DFT results

- OH-terminated m-HfO2(-111) (terminal OH: 2.3 nm⁻², bridging OH: 2.3 nm⁻²), C atom (bonded to 4 C) of intact adsorbed dicobalt hexacarbonyl tert-butylacetylene, surface coverage 0.76 nm⁻²: HSE06 ΔSCF on r2SCAN+rVV10 geometries (remark: not checked against measurements; less sure, as electrons probably drifted into a level that the hole pulls down) core-level C 1s binding-energy shift (relative to C bonded to 4 C in gaseous CCTBA) -0.06 eV
- Ru(0001) with 1 ML of H in fcc sites, C atom (bonded to 3 H and Al) of intact adsorbed AlMeCl2, surface coverage 0.99 nm⁻²: r2SCAN ΔSCF on r2SCAN+rVV10 geometries (remark: not checked against measurements) core-level C 1s binding-energy shift (relative to C bonded to 3 H and Al in gaseous AlMeCl2, after adding the adsorbate-free surface's work function) -2.81 eV, initial-state part of the C 1s shift (relative to C bonded to 3 H and Al in gaseous AlMeCl2, after adding the adsorbate-free surface's work function) -0.93 eV, final-state (screening) part of the C 1s shift (relative to C bonded to 3 H and Al in gaseous AlMeCl2, after adding the adsorbate-free surface's work function) -1.88 eV
- (101)-oriented α-cristobalite SiO2 with a single-silanol surface concentration of 4.9 × 10¹⁴ cm⁻², C atom (in a molecule with no bond to the surface; bonded to 2 H, O and C; one of 3 alike) of intact adsorbed (3-aminopropyl)triethoxysilane, surface coverage 0.61 nm⁻²: HSE06 ΔSCF on r2SCAN+rVV10 geometries (remark: not checked against measurements) core-level C 1s binding-energy shift (relative to C bonded to 2 H, O and C in gaseous APTES) 0.37 eV
- clean (-111)-oriented monoclinic ZrO2 surface, C atom (bonded to 2 H, N and C; one of 3 alike) of intact adsorbed Zr(NEtMe)4, surface coverage 0.75 nm⁻²: r2SCAN ΔSCF on r2SCAN+rVV10 geometries (remark: not checked against measurements) core-level C 1s binding-energy shift (relative to C bonded to 2 H, N and C in gaseous Zr(NEtMe)4) -0.46 eV, initial-state part of the C 1s shift (relative to C bonded to 2 H, N and C in gaseous Zr(NEtMe)4) 0.67 eV, final-state (screening) part of the C 1s shift (relative to C bonded to 2 H, N and C in gaseous Zr(NEtMe)4) -1.13 eV
- clean α-Al2O3(0001) slab, C atom (bonded to H and 2 C; one of 3 alike) of intact adsorbed pyridine, surface coverage 0.73 nm⁻²: r2SCAN ΔSCF on r2SCAN+rVV10 geometries (remark: not checked against measurements; less sure, as electrons probably drifted into a level that the hole pulls down) core-level C 1s binding-energy shift (relative to C bonded to H and 2 C in gaseous pyridine, a mean over 3 such atoms) 0.55 eV, final-state (screening) part of the C 1s shift (relative to C bonded to H and 2 C in gaseous pyridine, a mean over 3 such atoms) -0.87 eV